Compound; Case; Functional; Remark; Result
H-covered Si(111); "reaction SiCl4(g) + H* → SiCl3* + HCl(g) (exchange with a surface group; the two bonds swap partners) at a surface Si atom, 1.15 nm² cell"; RPBE//r2SCAN+rVV10; not checked against measurements; "adsorption energy before reaction (negative if bound) 0.16 eV; reaction energy (from the separated reactants to the separated products) 0.99 eV; reaction energy (from the separated reactants to the adsorbed products, before desorption) 1.05 eV; desorption energy of the gaseous product -0.06 eV"
hydroxylated α-cristobalite SiO2(101) with 4.9 single silanols per nm²; "etch step (*NH)(*O)2SiF + HF(g) → (*O)2SiF2···*NH2 (HF adding across the Si-N back bond; NH in place of one of the site's O neighbours), surface area of 1.63 nm² per cell"; rev-vdW-DF2//r2SCAN+rVV10; not checked against measurements; "adsorption energy before reaction (negative if bound) -0.44 eV; reaction energy (from the separated reactants to the product) -0.35 eV; reaction energy (from the separated reactants to the product, at the best site found) -0.45 eV"
Si0.5Ge0.5(100)-(2×1), with one F on each dimer atom; "etch step (*Si)GeF3 + H(g) → *Si• + GeHF3(g) (H• breaking the last Ge-Si back bond, from the Ge side; once the site has reacted with 2 F2), at a site where one Ge atom starts bonded to F at 1.70, F at 1.74, F at 1.75, Si at 2.38 Å, 1.22 nm² cell"; rev-vdW-DF2//r2SCAN+rVV10; "not checked against measurements; one random arrangement of the alloy"; "adsorption energy before reaction (negative if bound) -0.04 eV; reaction energy (from the separated reactants to the separated products) -1.43 eV"
Ge(100)-(2×1), with one Cl on each dimer atom; "etch step (*Ge)2GeCl2 + HCl(g) → (*Ge)GeCl3 + *GeH (HCl breaking the Ge-Ge back bond; once the site has reacted with 1 HCl), 1.28 nm² cell"; rev-vdW-DF2//r2SCAN+rVV10; "not checked against measurements; includes the strain of a crowded layer"; "adsorption energy before reaction (negative if bound) -0.17 eV; reaction energy (from the separated reactants to the product) -0.08 eV"
clean GaN(11-20); "reaction In(CH3)3(g) → In(CH3)2* + CH3* (dissociative adsorption; In(CH3)2 goes to the N atom and CH3 to the Ga atom) at two bonded surface atoms (bare Ga and bare N), 1.14 nm² cell"; r2SCAN+rVV10; not checked against measurements; "adsorption energy before reaction (negative if bound) -2.00 eV; reaction energy (from the separated reactants to the product) -2.20 eV"
fluorinated α-Al2O3(0001), with 15.3 F per nm²; ligand transfer F* + AlCl(CH3)2 → Cl* + AlF(CH3)2, which hands Cl to a top Al atom (originally bonded to 3 O and 3 F), 1.37 nm² cell; ωB97M-V//r2SCAN+rVV10; not checked against measurements; "adsorption energy before reaction (negative if bound) -0.43 eV; reaction energy (from the separated reactants to the separated products, in the surface's lowest form found) 0.85 eV"
amorphous Si3N4 surface terminated with 4.3 NH2 and 4.3 NH per nm²; etch step (*N)3SiF + H2O(g) → (*N)2SiF(OH) + *NH (H2O breaking the Si-N back bond), central Si with r(Si–F) = 1.61 Å and r(Si–N) = 1.74, 1.74, 1.75 Å before reaction, scissile bond 1.74 Å, A_cell = 1.16 nm²; rev-vdW-DF2//r2SCAN+rVV10; "not checked against measurements; one patch of a glass that a learned potential made; one site of one small amorphous model; the surface is metastable, as it has a lower form"; adsorption energy before reaction (negative if bound) -0.57 eV
hydroxylated β-Ga2O3(010), with 5.8 terminal OH and 5.8 bridging OH per nm²; reaction O-H* + MgCp2 → O-Mg(C5H5)* + CpH (first ligand exchange), 1.37 nm² cell; r2SCAN+rVV10; not checked against measurements; "adsorption energy before reaction (negative if bound) -1.68 eV; reaction energy (from the separated reactants to the separated products) -1.29 eV; reaction energy (from the separated reactants to the separated products, at the best site found) -1.88 eV; reaction energy (from the separated reactants to the adsorbed products, before desorption) -2.04 eV; desorption energy of the gaseous product 0.75 eV"
4H-SiC(000-1) that is otherwise covered with H; reaction SiCl3CH3(g) → SiCl2CH3* + Cl* (dissociative adsorption) at two neighbouring top atoms (bare C and bare C), A = 0.98 nm² per surface cell; RPBE//r2SCAN+rVV10; not checked against measurements; "adsorption energy before reaction (negative if bound) 0.18 eV; reaction energy (from the separated reactants to the product) -1.07 eV"
bare rutile TiO2(110); reaction Hf(NMe2)4 → Hf(NMe2)3* + NMe2* (dissociative adsorption), A = 1.15 nm² per surface cell; RPBE//r2SCAN+rVV10; "not checked against measurements; charge probably enters the slab's conduction band, so it's sensitive to the k-mesh and method; sensitive to the slab's thickness"; adsorption energy before reaction (negative if bound) 1.47 eV